First-principles data

At the r2SCAN+U level, the (0001) surface of WMoF6 in R-3 (ending in half a plane of Mo over 3 F, from the bulk band edges) shows an ionization potential of 6.61 eV.

At the DFT-HSE06 level, a (001)-oriented Ba<sub>2</sub>SrSnSe<sub>4</sub> surface in P2/m, No. 10 (top layer a half-occupied layer of BaSn, then 2 Se, from the bulk band edges) shows an ionization potential of 3.39 eV.

At the DFT-HSE06 level, a (-111)-oriented C<sub>7</sub>H<sub>9</sub>Cl<sub>4</sub>Hg<sub>2</sub>NO surface in P-1, No. 2 (top layer H, then H and H, from the bulk band edges) shows an ionization potential of 7.42 eV.

According to r2SCAN+rVV10, the (010) surface of Ge4TeSe3 in Pmn21 (ending in Ge over GeTeSe, from the bulk band edges) has an ionization potential of 4.48 eV.

According to DFT-HSE06, a (001)-oriented Ag<sub>2</sub>Al<sub>2</sub>SeS<sub>3</sub> surface in C2, No. 5 (top layer S, then Al, from the bulk band edges) has an ionization potential of 6.86 eV.

At the DFT-HSE06 level, a (110)-oriented LiSiB<sub>6</sub> surface in Cmce, No. 64 (top layer B, then B and LiSiB<sub>4</sub>, from the bulk band edges) shows an ionization potential of 5.15 eV.

According to DFT-HSE06, a (101)-oriented orthorhombic Ca<sub>2</sub>Si surface (top layer CaSi, then Ca, from the bulk band edges) has an ionization potential of 3.22 eV.

At the DFT-HSE06 level, a (001)-oriented chalcopyrite MgSnSb<sub>2</sub> surface (top layer a half-occupied layer of Sb, then MgSn, from the bulk band edges) shows an ionization potential of 5.07 eV.

According to r2SCAN+U, a (100)-oriented orthoferrite TmFeO<sub>3</sub> surface (top layer 2 O, then Tm, from the bulk band edges) (remark: 4f levels left out) has an ionization potential of 6.29 eV.

According to DFT-r2SCAN, the (001) surface of BeSe in P42/mnm (ending in BeSe over BeSe, from the bulk band edges) has an ionization potential of 6.02 eV.

At the DFT-r2SCAN level, the (100) surface of SrBi2Ta2O9 in Aea2 (ending in half a plane of O over SrBi2Ta2O3, from the bulk band edges) shows an ionization potential of 7.19 eV.

According to DFT-r2SCAN, a (11-1)-oriented Li<sub>4</sub>Ca<sub>2</sub>MgSi<sub>2</sub>N<sub>6</sub> surface in C2/m, No. 12 (top layer Li, then LiCaN, from the bulk band edges) has an ionization potential of 3.81 eV.

At the DFT-HSE06 level, a (001)-oriented Zn<sub>2</sub>GeSiP<sub>4</sub> surface in I-4, No. 82 (top layer a half-occupied layer of P, then ZnSi, from the bulk band edges) shows an ionization potential of 6.11 eV.

At the DFT-HSE06 level, a (11-3)-oriented double perovskite NaLa<sub>2</sub>OsO<sub>6</sub> surface (top layer O, then 2 O, from the bulk band edges) shows an ionization potential of 5.55 eV.

According to r2SCAN+U, the (110) surface of CuCoF4 in Cmmm (ending in half a plane of Cu over F, from the bulk band edges) has an ionization potential of 6.46 eV.

According to r2SCAN+rVV10, a (001)-oriented TlAlBr<sub>4</sub> surface in P2/c, No. 13 (top layer a half-occupied layer of Tl, then Br, from the bulk band edges) has an ionization potential of 6.59 eV.

At the DFT-HSE06 level, a (11-20)-oriented Pb<sub>2</sub>ZrTiO<sub>6</sub> surface in R3m, No. 160 (top layer O, then a half-occupied layer of O and Pb<sub>2</sub>ZrTiO<sub>2</sub>, from the bulk band edges) shows an ionization potential of 5.38 eV.

At the DFT-HSE06 level, a (001)-oriented Zr<sub>2</sub>Ni<sub>2</sub>GaBi surface in I-42d, No. 122 (top layer a half-occupied layer of Ni, then Zr, from the bulk band edges) shows an ionization potential of 4.37 eV.

At the DFT-HSE06 level, a (010)-oriented CoGeTe surface in Pbca, No. 61 (top layer Ge, then Co, from the bulk band edges) shows an ionization potential of 5.25 eV.

According to DFT-r2SCAN, a (10-10)-oriented CaZn<sub>2</sub>F<sub>6</sub> surface in P-31m, No. 162 (top layer a half-occupied layer of CaF<sub>2</sub>, then Zn, from the bulk band edges) has an ionization potential of 8.11 eV.

According to DFT-r2SCAN, a (001)-oriented Zn<sub>2</sub>Fe<sub>2</sub>OTe<sub>3</sub> surface in P-4m2, No. 115 (top layer a half-occupied layer of Te, then Zn, from the bulk band edges) has an ionization potential of 4.64 eV.

At the DFT-HSE06 level, a (110)-oriented HfMoO<sub>4</sub> surface in C2/m, No. 12 (top layer O, then Mo, from the bulk band edges) shows an ionization potential of 6.21 eV.

At the DFT-HSE06 level, a (001)-oriented Ho<sub>2</sub>Cu(SO<sub>4</sub>)<sub>2</sub>(TeO<sub>3</sub>)<sub>2</sub> surface in P-1, No. 2 (top layer Ho, then O, from the bulk band edges) (remark: 4f levels left out) shows an ionization potential of 8.23 eV.

According to DFT-r2SCAN, a (100)-oriented YScS<sub>3</sub> surface in Pnma, No. 62 (top layer 2 S, then Y, from the bulk band edges) has an ionization potential of 6.08 eV.

At the DFT-r2SCAN level, a (010)-oriented MgIn<sub>2</sub>F<sub>4</sub> surface in C2/c, No. 15 (top layer 2 In, then 2 F and MgF<sub>2</sub>, from the bulk band edges) shows an ionization potential of 4.43 eV.

According to DFT-r2SCAN, a (023)-oriented columbite-type SnO<sub>2</sub> surface (top layer SnO<sub>2</sub>, then SnO<sub>2</sub>, from the bulk band edges) has an ionization potential of 7.59 eV. Experimentally, SnO2 (P42/mnm) has an ionisation energy of 7.9 eV.

At the r2SCAN+rVV10 level, a (001)-oriented Mg<sub>2</sub>CdZn<sub>2</sub>Te<sub>5</sub> surface in I-4m2, No. 119 (top layer a half-occupied layer of Cd, then Te, from the bulk band edges) shows an ionization potential of 5.33 eV.

At the DFT-HSE06 level, a (110)-oriented Hg<sub>2</sub>BeTe<sub>3</sub> surface in Cmc2<sub>1</sub>, No. 36 (top layer Te, then Hg, from the bulk band edges) shows an ionization potential of 5.20 eV.

At the DFT-r2SCAN level, the (10-10) surface of LaMg2ZnP3 in P63/mmc (ending in Mg2P (out of Mg2ZnP3) over ZnP2 (out of Mg2ZnP3) and 2 La, from the bulk band edges) shows an ionization potential of 4.54 eV.

According to DFT-r2SCAN, the (110) surface of BaGaSbO5 in C2/c (ending in O over Ba, from the bulk band edges) has an ionization potential of 6.13 eV.

According to DFT-HSE06, a (011)-oriented BaMn<sub>3</sub>(PO<sub>4</sub>)<sub>3</sub> surface in Imma, No. 74 (top layer a half-occupied layer of MnO<sub>4</sub>, then 2 Mn, from the bulk band edges) has an ionization potential of 6.44 eV.

According to DFT-r2SCAN, the (021) surface of CaNi2O3(O2) in Pmmn (ending in 2 O over O, from the bulk band edges) has an ionization potential of 5.64 eV.